When a Ga atom (bonded to 4 O; 2.90 Å from the defect) at interstitial H (charge -1; as H on metal; nearest metals Ga at 1.7 Å, Zn at 1.8 Å, Ga at 2.9 Å, Zn at 2.9 Å and Ga at 3.2 Å) in glassy InGaZnO4 is calculated with HSE06 on r2SCAN geometries (remark: such values missed their lab check; a learned potential made the glass; usually not the lowest form at this charge; the sign means little, as η is near 1), the ⁷¹Ga QCC (C_Q) is 15.0 MHz.